{"formula": "Zn2NCl", "sg": "P3m1, No. 156", "case": "neutral Zn vacancy (V_Zn) (3-fold site), +2% biaxial strain in the (0001) plane of the ordered structure, 36-atom supercell", "xc": "LDA", "net magnetic moment of the simulation cell (spin only) [μ_B]": 1.996, "largest atomic spin magnetic moment [μ_B]": 0.518}
{"formula": "indium aluminum nitride (In2AlN3)", "sg": "Cm, No. 8", "case": "substitutional Si impurity at the N site (Si_N) (site 2 of 6), dopant: Si, 8.33%", "xc": "PBEsol", "remark": "doubtful", "net magnetic moment of the simulation cell (spin only) [μ_B]": 0.072, "largest atomic spin magnetic moment [μ_B]": 0.011}
{"formula": "InS", "sg": "R3m", "case": "neutral In vacancy (site 1 of 2), 28-atom cell", "xc": "LDA", "remark": "doubtful", "net magnetic moment of the simulation cell (spin only) [μ_B]": 0.000, "largest atomic spin magnetic moment [μ_B]": 0.000}
{"formula": "Mo2S2SeTe", "sg": "P3m1, No. 156", "case": "neutral Mo antisite on the Te site (Mo_Te), supercell size: 24 atoms", "xc": "rVV10", "net magnetic moment of the simulation cell (spin only) [μ_B]": 2, "largest atomic spin magnetic moment [μ_B]": 1.255}
{"formula": "Li6Cl5Br", "sg": "P2/m, No. 10", "case": "neutral Cl vacancy (V_Cl) (site 2 of 3), supercell size: 24 atoms", "xc": "LDA", "remark": "doubtful: the moment doesn't fit the electron count, so bands are partly filled on this k-mesh", "net magnetic moment of the simulation cell (spin only) [μ_B]": 0.778, "largest atomic spin magnetic moment [μ_B]": 0.018}
{"formula": "TlLuPI", "case": "substitutional S impurity at the I site (S_I) in a sheet, dopant: S, 25%", "xc": "AM05", "remark": "doubtful", "net magnetic moment of the simulation cell (spin only) [μ_B]": 0.000, "largest atomic spin magnetic moment [μ_B]": 0.000}
{"formula": "Ga2S2Te", "sg": "I4_1md, No. 109", "case": "neutral Ga vacancy (V_Ga), supercell size: 30 atoms", "xc": "PBE", "remark": "doubtful", "net magnetic moment of the simulation cell (spin only) [μ_B]": 0.111, "largest atomic spin magnetic moment [μ_B]": 0.025}
{"formula": "thallium scandium sulfide (TlScS2)", "sg": "P6_3/mmc, No. 194", "case": "neutral S vacancy (V_S), biaxial ε∥ = +1% on (0001), 32 atoms/cell", "xc": "PBEsol", "remark": "doubtful", "net magnetic moment of the simulation cell (spin only) [μ_B]": 0.227, "largest atomic spin magnetic moment [μ_B]": 0.022}
{"formula": "AlB4P5", "sg": "Cm, No. 8", "case": "neutral P vacancy (V_P) (site 4 of 5), supercell size: 30 atoms", "xc": "PW91", "net magnetic moment of the simulation cell (spin only) [μ_B]": 1, "largest atomic spin magnetic moment [μ_B]": 0.144}
{"formula": "ZnMgGe2O6", "sg": "R3, No. 146", "case": "substitutional Ga impurity at the Ge site (Ga_Ge) (site 2 of 2), dopant: Ga, 12.5%", "xc": "PBE", "net magnetic moment of the simulation cell (spin only) [μ_B]": 0.998, "largest atomic spin magnetic moment [μ_B]": 0.076}
{"formula": "Ge2SiN4", "sg": "Cc", "case": "neutral Ge vacancy (site 1 of 2), 28-atom cell", "xc": "LDA", "net magnetic moment of the simulation cell (spin only) [μ_B]": 4, "largest atomic spin magnetic moment [μ_B]": 0.769}
{"formula": "gallium aluminum selenide (Ga5Al3Se8)", "sg": "P3m1, No. 156", "case": "substitutional Cd impurity at the Al site (Cd_Al) (site 2 of 3), dopant: Cd, 16.7%", "xc": "PBE+D3(BJ)", "remark": "doubtful", "net magnetic moment of the simulation cell (spin only) [μ_B]": 0.165, "largest atomic spin magnetic moment [μ_B]": 0.035}
{"formula": "HfZrO4", "sg": "P21/m", "case": "neutral Hf vacancy, 24-atom cell", "xc": "PBEsol", "remark": "doubtful", "net magnetic moment of the simulation cell (spin only) [μ_B]": 0.000, "largest atomic spin magnetic moment [μ_B]": 0.000}
{"formula": "ZrHfO3Te", "case": "neutral Hf vacancy (V_Hf) in a sheet, supercell size: 24 atoms", "xc": "WC", "remark": "doubtful", "net magnetic moment of the simulation cell (spin only) [μ_B]": 0.445, "largest atomic spin magnetic moment [μ_B]": 0.109}
{"formula": "scandium aluminum nitride (ScAlN2)", "sg": "P4/mmm, No. 123", "case": "neutral Al vacancy (V_Al), supercell size: 32 atoms", "xc": "PBEsol", "remark": "doubtful", "net magnetic moment of the simulation cell (spin only) [μ_B]": 0.215, "largest atomic spin magnetic moment [μ_B]": 0.020}
{"formula": "β-HfNCl", "case": "substitutional O impurity at the Cl site (O_Cl), +1.6% biaxial strain in the (0001) plane (indexed on the ordered cell), 25% O doping", "xc": "vdW-DF-cx", "net magnetic moment of the simulation cell (spin only) [μ_B]": 1, "largest atomic spin magnetic moment [μ_B]": 0.314}
{"formula": "MnFeNi", "sg": "I4mm", "case": "neutral Mn vacancy, 54-atom cell", "xc": "r2SCAN", "remark": "doubtful", "net magnetic moment of the simulation cell (spin only) [μ_B]": 4.293}
{"formula": "GeSi5N8", "sg": "I-4, No. 82", "case": "substitutional O impurity at the N site (O_N) (next to 1 Ge and 2 Si), 1/16 substitution", "xc": "LDA", "net magnetic moment of the simulation cell (spin only) [μ_B]": 1, "largest atomic spin magnetic moment [μ_B]": 0.626}
{"formula": "Pd-Ni-Au-Ag compound PdNiAuAg", "sg": "Cm, No. 8", "case": "substitutional Cu impurity at the Pd site (Cu_Pd), dopant: Cu, 25%", "xc": "PBE", "net magnetic moment of the simulation cell (spin only) [μ_B]": 0.996, "largest atomic spin magnetic moment [μ_B]": 0.292}
{"formula": "SbVSe4", "sg": "P-6m2, No. 187", "case": "substitutional W impurity at the vanadium site (W_V), ε_biaxial = +2%, strain plane (0001) in the ordered-cell basis, doping level 1/4", "xc": "rev-vdW-DF2", "remark": "doubtful", "net magnetic moment of the simulation cell (spin only) [μ_B]": 1.909}
{"formula": "delafossite CuRhO2", "sg": "R-3m", "case": "neutral Cu-on-Rh antisite, 28-atom cell", "xc": "PBE", "net magnetic moment of the simulation cell (spin only) [μ_B]": 2, "largest atomic spin magnetic moment [μ_B]": 0.645}
{"formula": "GaAl2N3", "sg": "P3m1", "case": "Zn substituting for Al (site 3 of 4), 1 in 16", "xc": "PBEsol", "remark": "doubtful: the moment doesn't fit the electron count, so bands are partly filled on this k-mesh", "net magnetic moment of the simulation cell (spin only) [μ_B]": 0.653, "largest atomic spin magnetic moment [μ_B]": 0.115}
{"formula": "magnesium cadmium zinc oxide (MgCdZn2O4)", "sg": "R3m, No. 160", "case": "substitutional N impurity at the O site (N_O) (next to 4 Zn), +0.75% biaxial strain in the (0001) plane (indexed on the ordered cell), 25% N doping", "xc": "PBE", "remark": "doubtful", "net magnetic moment of the simulation cell (spin only) [μ_B]": 0.358, "largest atomic spin magnetic moment [μ_B]": 0.170}
{"formula": "CdHg3Zn2Te6", "sg": "P3m1", "case": "neutral Hg vacancy (site 1 of 3), 36-atom cell", "xc": "HSE06", "remark": "doubtful: the moment doesn't fit the electron count, so bands are partly filled on this k-mesh", "net magnetic moment of the simulation cell (spin only) [μ_B]": 0.997, "largest atomic spin magnetic moment [μ_B]": 0.085}
{"formula": "Al2CTe", "sg": "R3m, No. 160", "case": "neutral Al vacancy (V_Al) (4-fold site), supercell size: 28 atoms", "xc": "MS2", "remark": "doubtful: the moment doesn't fit the electron count, so bands are partly filled on this k-mesh", "net magnetic moment of the simulation cell (spin only) [μ_B]": 1.2, "largest atomic spin magnetic moment [μ_B]": 0.207}
{"formula": "Mo4SSe4Te3", "sg": "P3m1", "case": "neutral S vacancy, 48-atom cell", "xc": "LDA", "net magnetic moment of the simulation cell (spin only) [μ_B]": 0.000, "largest atomic spin magnetic moment [μ_B]": 0.000}
{"formula": "barium zirconium oxide (BaZrO3)", "sg": "I4/mcm, No. 140", "case": "substitutional N impurity at the O site (N_O) (6-fold site), dopant: N, 8.33%", "xc": "r2SCAN", "net magnetic moment of the simulation cell (spin only) [μ_B]": 1.001}
{"formula": "Sr4SiIBr3", "sg": "P-43m", "case": "neutral Br vacancy, 36-atom cell", "xc": "LDA", "remark": "doubtful", "net magnetic moment of the simulation cell (spin only) [μ_B]": 0.193, "largest atomic spin magnetic moment [μ_B]": 0.003}
{"formula": "sillimanite (Al2SiO5)", "case": "substitutional N impurity at the O site (N_O) (next to 1 Si), 1/20 substitution", "xc": "mBJ", "net magnetic moment of the simulation cell (spin only) [μ_B]": 1, "largest atomic spin magnetic moment [μ_B]": 0.603}
{"formula": "rutile GeO2", "case": "neutral Ge vacancy (V_Ge), biaxial ε∥ = -2% on (001), 24 atoms/cell", "xc": "rSCAN", "net magnetic moment of the simulation cell (spin only) [μ_B]": 4, "largest atomic spin magnetic moment [μ_B]": 0.575}
{"formula": "Y2O3", "sg": "R-3c", "case": "Ti substituting for Y, 1 in 12", "xc": "PBE", "net magnetic moment of the simulation cell (spin only) [μ_B]": 1, "largest atomic spin magnetic moment [μ_B]": 0.776}
{"formula": "barium tin fluoride (BaSnF4)", "sg": "P4/nmm, No. 129", "case": "substitutional Bi impurity at the Sn site (Bi_Sn), 1/4 substitution", "xc": "PBE+D3(BJ)", "remark": "doubtful", "net magnetic moment of the simulation cell (spin only) [μ_B]": 0.333, "largest atomic spin magnetic moment [μ_B]": 0.025}